Calculated properties

At the WC level, Cd5ZnTe6 [#157] ((0001)-plane biaxial strain: -1%) shows an average volume per atom of 32.3 Å^3/atom.

At the PET-OMAD-S+D3(BJ) (machine-learned potential) level, RbCdSb [P4/nmm] (+2.4% biaxial strain in the (001) plane) shows an average volume per atom of 31.5 Å^3/atom.

According to PET-OMat-S (machine-learned potential), fluorite-type Sn2Pt has a Hill shear modulus of 4.79 GPa, a Young's modulus (Voigt–Reuss–Hill average) of 14.12 GPa, a single-crystal elastic constant C11 of 115.7 GPa, a single-crystal elastic constant C12 of 80.66 GPa, a single-crystal elastic constant C44 of 1.17 GPa and a Poisson's ratio (Hill) of 0.474.

According to SevenNet-0+D3(BJ) (machine-learned potential), ordered PbHf0.5Ti0.5O3 [#25] ((100)-plane biaxial strain: -1%) has a strain energy per atom of 1.940 meV per atom and an avg. in-plane stress (+ = tension) of -2.359 GPa.

According to GGA-PBEsol, orthorhombic NbKO3 (+0.75% [100]/[010] shear strain) has a calculated band gap Eg of 1.92 eV.

According to vdW-DF-C09, Li2AgIn [F-43m] has a heat of formation of -0.27 eV atom⁻¹.

At the PBE+U level, V5YRb2O15 [#65] shows an average volume per atom of 12.1 Å^3/atom.

At the GGA-PBEsol level, ordered Ga0.375Al0.625N [#8] shows a reciprocal of the direction-averaged inverse hole effective mass of 0.648 m_e.

According to GGA-PBE, β-TeO3 (at p = 10 GPa) has a softest optical mode frequency at q = 0 (negative if unstable) of 201.5 cm⁻¹.

At the DFT-LDA level, ordered Sn0.5Ge0.5O [#36] (remark: doubtful: it includes the strain energy of another functional's geometry) shows a heat of formation of -1.31 eV atom⁻¹.

At the MACE-MPA-0 (machine-learned potential) level, In3GaP2As2 [Cm] (-0.8% biaxial strain in the (010) plane) shows a strain energy per atom of 1.224 meV per atom and an avg. in-plane stress (+ = tension) of -0.929 GPa.

According to GGA-PBE, La2FeAlO6 [R-3] (+0.75% biaxial strain in the (0001) plane) (remark: not the ground state) has a largest local magnetic moment (spin contribution) of 3.790 μB, a strain energy per atom of 1.438 meV per atom and an avg. in-plane stress (+ = tension) of 2.620 GPa.

At the PBE+D3(BJ) level, SnSTe [#156] (+1% [0001] uniaxial strain) shows an electronic density of states near the Fermi level (within about 0.4 eV) of 0.391 states/eV per atom, a strain energy per atom of 0.171 meV per atom and a uniaxial tensile stress (negative in compression) of 0.232 GPa.

According to GGA-PBE, Al3Rh2Ru [#65] has an average volume per atom of 13.5 Å^3/atom.

At the GFN1-xTB (tight binding) level, Ge7C [#215] (remark: without LO-TO splitting) shows an ω_max(Γ) of 311 cm⁻¹.

According to PBE+D3(BJ), SbVSe4 [#187] has an electronic density of states near the Fermi level (within about 0.2 eV) of 0.413 states/eV per atom, a spin polarization near EF of -21.19 % and a largest local magnetic moment (spin contribution) of 0.943 μB.

At the r2SCAN meta-GGA level, NbAg [Pmma] shows an electronic density of states near the Fermi level (within about 0.2 eV) of 0.604 states/eV per atom and an average vF of 5.039 10⁵ m/s.

According to LAK, CaH12O6Br2 [#150] (-0.5% [0001] uniaxial strain) has an electron band mass of 0.41 m_e.

At the mBJ level, Cd2PI [R3m] (remark: doubtful) shows a reciprocal of the direction-averaged inverse hole effective mass of 0.282 m_e.

At the PBE+U level, Pb3EuSrLi [#69] shows a magnetic moment of 1.19 μB per atom.

At the MACE-MPA-0+D3(BJ) (machine-learned potential) level, Al3ScO6 [#146] shows an average volume per atom of 9.3 Å^3/atom.

According to PBE+D3(BJ), ordered In0.25Ga0.75Se0.25S0.75 [#156] (-1% [0001] uniaxial strain) has an a of 3.707 Å, a c of 15.63 Å, a volumetric mass density of 4.456 g cm⁻³, an avg. NN distance rNN of 2.425 Å, a min. In–1NN distance of 2.496 Å and a longest center-to-vertex distance in the In coordination polyhedron of 2.614 Å.

According to GGA-PBEsol, ordered Cd0.5Zn0.5S [#186] ((10-10)-plane biaxial strain: +2%) has a reciprocal of the direction-averaged inverse hole effective mass of 0.370 m_e, a strain energy per atom of 5.449 meV per atom and an avg. in-plane stress (+ = tension) of 2.121 GPa.

According to PET-OMat-S (machine-learned potential), Sn3Ge2Si9 [#160] has a softest optical mode frequency at q = 0 (negative if unstable) of 13.56 cm⁻¹.